crystal, space group, method, log moment slope with log volume, hydrostatic bulk modulus [GPa]
Ti2Se3, "R-3, rhombohedral", r²SCAN, 9.03, 59.1
Sc2CrC3, "Pbam, orthorhombic", r²SCAN, 4.83, 177
Y3MnB7, "Cmcm, orthorhombic", r²SCAN, 2.67, 163
LaCrOSe2, C2/m, r²SCAN, 0.43, 95.7